DFT results

## rock-salt BAs
LDA results
average DOS within approximately ±0.2 eV of the Fermi level: 0.384 states/eV per atom
average Fermi velocity: 12.14 10⁵ m/s
ΔE relative to the ZB phase: 864.4 meV per atom

## ZnNi$_2$Nb [P4/mmm]
LDA (VWN) results
average DOS within approximately ±0.2 eV of the Fermi level: 0.578 states/eV per atom
average Fermi velocity: 4.155 10⁵ m/s

## 4H-Au [P6$_3$/mmc], starting from the P63/mmc structure
HISS+SOC results
average DOS within approximately ±0.2 eV of the Fermi level: 0.243 states/eV per atom

## InPdTi$_4$C$_2$ [P-6m2], using the Ti$_4$CuInC$_2$ cell parameters
PBEsol results
average DOS within approximately ±0.2 eV of the Fermi level: 0.693 states/eV per atom

## InY$_2$CaC [P4/mmm]
rSCAN results
average DOS within approximately ±0.2 eV of the Fermi level: 0.814 states/eV per atom

## Zn$_2$LaSb [P4/mmm]
HSE06 results
average DOS within approximately ±0.2 eV of the Fermi level: 0.322 states/eV per atom
average Fermi velocity: 7.444 10⁵ m/s

## V$_2$TaN$_3$ [P4/mmm]
MS1 results
average DOS within approximately ±0.2 eV of the Fermi level: 0.706 states/eV per atom

## VCo$_2$Si$_2$ [I4/mmm]
r²SCAN results
average DOS within approximately ±0.2 eV of the Fermi level: 0.581 states/eV per atom

## Ni$_2$Cr [Immm], using the MoNi$_2$ cell parameters
LAK results
average DOS within approximately ±0.2 eV of the Fermi level: 0.984 states/eV per atom
average Fermi velocity: 2.721 10⁵ m/s

## Ta$_4$CN$_3$ [Cmm2]
PBEsol results
average DOS within approximately ±0.2 eV of the Fermi level: 0.405 states/eV per atom
shear modulus (VRH average): 232.1 GPa
polycrystalline Young's modulus (Hill): 569.5 GPa
Hill-averaged Poisson ratio: 0.227
longitudinal sound speed in the polycrystalline material: 6.618 km/s
v$_t$ (polycrystal): 3.934 km/s

## Mo3RhPt2 [P4/mmm]
r²SCAN results
average DOS within approximately ±0.2 eV of the Fermi level: 0.656 states/eV per atom
direction-averaged Drude plasma frequency: 5.926 eV
intraband plasma frequency ω$_p$ (E ∥ ab): 6.423 eV
ħω_p,c: 4.781 eV
directionally averaged resistivity–mean free path product: 9.330 10⁻¹⁶ Ω m²
basal-plane ρλ: 7.828 10⁻¹⁶ Ω m²

## AlLa$_2$CaO [P4/mmm]
AM05 results
average DOS within approximately ±0.2 eV of the Fermi level: 0.501 states/eV per atom

## Pt2In2Sn [P-3m1]
HSE06 results
average DOS within approximately ±0.2 eV of the Fermi level: 0.245 states/eV per atom

## Mo$_2$NbTa [Pm]
LDA results
average DOS within approximately ±0.2 eV of the Fermi level: 0.613 states/eV per atom
average Fermi velocity: 6.491 10⁵ m/s

## AuMo [Pmmn]
r²SCAN results
average DOS within approximately ±0.2 eV of the Fermi level: 0.604 states/eV per atom
average Fermi velocity: 4.704 10⁵ m/s

## Au2SnIn [Fm-3m]
AM05 results
average DOS within approximately ±0.2 eV of the Fermi level: 0.426 states/eV per atom
average Fermi velocity: 12.85 10⁵ m/s

## TaAl2 [P6/mmm]
PBEsol results
average DOS within approximately ±0.2 eV of the Fermi level: 0.697 states/eV per atom
average Fermi velocity: 3.769 10⁵ m/s

## HfTiSe2Te2 [P2/m], +1% uniaxial strain along [010]
HSE06+D3(BJ) results
average DOS within approximately ±0.2 eV of the Fermi level: 0.149 states/eV per atom
strain-induced change in total energy: 0.834 meV per atom
uniaxial tensile stress (negative in compression): 1.075 GPa

## Pd$_4$W [I4/m], using the WNi$_4$ cell parameters
LDA results
average DOS within approximately ±0.2 eV of the Fermi level: 0.529 states/eV per atom

## Zn$_2$Pd$_3$Nb [P4/mmm]
GAM results
average DOS within approximately ±0.2 eV of the Fermi level: 0.452 states/eV per atom

## Pd$_3$V$_2$Nb [P4/mmm]
r²SCAN results
average DOS within approximately ±0.2 eV of the Fermi level: 0.866 states/eV per atom
direction-averaged Drude plasma frequency: 5.741 eV
intraband plasma frequency ω$_p$ (E ∥ ab): 5.909 eV
ħω_p,c: 5.389 eV
directionally averaged resistivity–mean free path product: 7.161 10⁻¹⁶ Ω m²
basal-plane ρλ: 6.748 10⁻¹⁶ Ω m²

## PdNi2Al [P4/mmm]
HSE06 results
average DOS within approximately ±0.2 eV of the Fermi level: 0.235 states/eV per atom
spin polarization around the Fermi energy: 7.12 %
shear modulus (VRH average): 64.11 GPa
polycrystalline Young's modulus (Hill): 169.0 GPa
elastic modulus C$_{11}$: 224.5 GPa
elastic modulus C$_{12}$: 182.4 GPa

## Cu$_3$Ba$_2$ [R-3m]
LDA results
average DOS within approximately ±0.2 eV of the Fermi level: 0.457 states/eV per atom

## Mo$_2$ZrHf [Fm-3m]
LDA results
remark: doubtful: the average over energy may be far from the value at the Fermi level itself, and can even change the other way
average DOS within approximately ±0.2 eV of the Fermi level: 1.580 states/eV per atom